First-principles data

## orthorhombic Ag13In3 (Amm2), ε_[100] = +2%, uniaxial
HSE06 hybrid DFT results
density of states within about 0.4 eV of the Fermi energy: 0.253 states/eV per atom
energy relative to the unstrained structure: 0.945 meV per atom
uniaxial stress (tension positive): 0.506 GPa

## trigonal Sc9Al3O2 (P-3m1), ε_[11-20] = -2.4%, uniaxial
r2SCAN meta-GGA results
remark: doubtful: the average over energy may be far from the value at the Fermi level itself, and can even change the other way
density of states within about 0.4 eV of the Fermi energy: 0.839 states/eV per atom

## monoclinic Pd6Au5In (P2/m)
rev-vdW-DF2 results
remark: doubtful: the average over energy may be far from the value at the Fermi level itself, and can even change the other way
density of states within about 0.4 eV of the Fermi energy: 0.534 states/eV per atom

## orthorhombic Ru6Al5Ge (Cmmm)
SCAN results
density of states within about 0.4 eV of the Fermi energy: 0.630 states/eV per atom

## orthorhombic V2Pd (Cmmm)
r2SCAN meta-GGA results
density of states within about 0.4 eV of the Fermi energy: 1.179 states/eV per atom
relative energy vs. Fmmm ordering: 100.7 meV per atom

## V10CuAu (C2/m), +3% shear strain between [010] and [100]
WC results
density of states within about 0.4 eV of the Fermi energy: 1.095 states/eV per atom

## tetragonal La2Sc3Ga2N7 (I4mm)
DFT (PBEsol) results
density of states within about 0.4 eV of the Fermi energy: 0.245 states/eV per atom

## monoclinic TaWS5 (C2/c), at 3 gigapascals
DFT-LDA results
density of states within about 0.4 eV of the Fermi energy: 0.537 states/eV per atom

## Magnéli phase V8O15, ε_[010] = +1.5%, uniaxial
DFT (PBEsol) results
density of states within about 0.4 eV of the Fermi energy: 0.542 states/eV per atom
spin polarization near EF: 71.56 %
maximum spin magnetic moment on a single atom: 1.102 μ_B
energy relative to the unstrained structure: 2.054 meV per atom
uniaxial stress (tension positive): 4.647 GPa

## Si-II
rev-vdW-DF2 results
density of states within about 0.4 eV of the Fermi energy: 0.360 states/eV per atom
energy relative to the Pm-3m phase: -48.26 meV per atom

## trigonal Hf2NiCu3AlGa (P3m1), ε_biax = +2.25% in the (0001) plane
r2SCAN meta-GGA results
density of states within about 0.4 eV of the Fermi energy: 0.388 states/eV per atom
average in-plane stress (tensile positive): 6.546 GPa

## trigonal TiMo2Si3C6 (P3m1)
rSCAN results
density of states within about 0.4 eV of the Fermi energy: 0.311 states/eV per atom

## orthorhombic MnFePtNi (Imm2)
HSE06 hybrid DFT results
remark: doubtful: it relaxed to a cell whose proportions differ from the given one's by over 8%
density of states within about 0.4 eV of the Fermi energy: 0.332 states/eV per atom
maximum spin magnetic moment on a single atom: 4.295 μ_B

## FeNi2S4 (Fd-3m), on the lattice of FeCr2S4
optB86b-vdW results
remark: doubtful
density of states within about 0.4 eV of the Fermi energy: 0.622 states/eV per atom
spin polarization near EF: -30.85 %
maximum spin magnetic moment on a single atom: 2.738 μ_B

## Ni9BiSb2O3 (P-3m1), +3.6% shear strain between [0001] and [1-100]
r2SCAN meta-GGA results
density of states within about 0.4 eV of the Fermi energy: 0.677 states/eV per atom
energy relative to the unstrained structure: 1.432 meV per atom
tangential stress: 0.954 GPa

## Cu2TlAlSe4 (Aem2)
TM results
density of states within about 0.4 eV of the Fermi energy: 0.171 states/eV per atom

## hexagonal Hf3CdC2 (P63/mmc), ε_biax = +2.4% in the (11-20) plane
SCAN+rVV10 results
density of states within about 0.4 eV of the Fermi energy: 0.353 states/eV per atom

## hexagonal Mn2Ni3Ge (P63/mmc)
DFT (PBEsol) results
density of states within about 0.4 eV of the Fermi energy: 0.689 states/eV per atom
spin polarization near EF: -23.02 %
G_VRH: 77.34 GPa
VRH Young's modulus: 201.2 GPa
elastic stiffness constant C11: 281.5 GPa
elastic stiffness constant C12: 90.10 GPa

## La9Co2Sn3 (P-3m1)
SG4 results
density of states within about 0.4 eV of the Fermi energy: 0.847 states/eV per atom

## triclinic SrLa2Al2Ge4 (P1), atomic ordering with Cm symmetry
optPBE-vdW results
density of states within about 0.4 eV of the Fermi energy: 0.484 states/eV per atom

## tetragonal La2Cu2Se5 (P42/m)
DFT (PBEsol) results
density of states within about 0.4 eV of the Fermi energy: 0.312 states/eV per atom
G_VRH: 15.41 GPa
VRH Young's modulus: 42.74 GPa
elastic stiffness constant C11: 82.50 GPa
elastic stiffness constant C12: 49.82 GPa
elastic stiffness constant C13: 48.96 GPa

## monoclinic Ag5Te2Se (C2/c)
DFT (PBEsol) results
remark: doubtful: the average over energy may be far from the value at the Fermi level itself, and can even change the other way
density of states within about 0.4 eV of the Fermi energy: 0.339 states/eV per atom

## Pt3Ni5Ge3Si5 (Cm), at 6 GPa
r²SCAN+rVV10 results
density of states within about 0.4 eV of the Fermi energy: 0.288 states/eV per atom

## hexagonal W2MoCrN4 (P-6m2)
DFT (PBEsol) results
density of states within about 0.4 eV of the Fermi energy: 0.537 states/eV per atom

## orthorhombic ordered Hf0.75Ti0.25TaSi (Amm2), ε_biax = -2% in the (001) plane
r²SCAN-L results
density of states within about 0.4 eV of the Fermi energy: 0.527 states/eV per atom

## rhombohedral VCoNi2Si8 (R-3m), at 6 gigapascals
MS-PBEl results
density of states within about 0.4 eV of the Fermi energy: 0.309 states/eV per atom

## trigonal ordered Hf0.6Ti0.4Se1.4Te0.6 (P3m1)
vdW-DF2 results
density of states within about 0.4 eV of the Fermi energy: 0.356 states/eV per atom

## trigonal MoSnPt3Se10 (P3m1)
GFN1-xTB (tight binding) results
density of states within about 0.4 eV of the Fermi energy: 0.562 states/eV per atom

## monoclinic Y3Sc2SiTe5 (C2/m), ε_biax = -1.6% in the (010) plane
N12 results
density of states within about 0.4 eV of the Fermi energy: 0.302 states/eV per atom

## monoclinic RuBi2O6 (C2/m)
mTASK results
density of states within about 0.4 eV of the Fermi energy: 0.238 states/eV per atom

## tetragonal YGe3 (I4/mmm), fixed YSi3 cell
TM results
remark: doubtful
density of states within about 0.4 eV of the Fermi energy: 0.393 states/eV per atom

## BaEu2Cu6Al3 (C2/m), +3.6% biaxial strain in the (010) plane
PBEsol+SOC results
density of states within about 0.4 eV of the Fermi energy: 1.251 states/eV per atom
maximum spin magnetic moment on a single atom: 6.531 μ_B
highest atom-resolved orbital moment mL in absolute value: 0.378 μ_B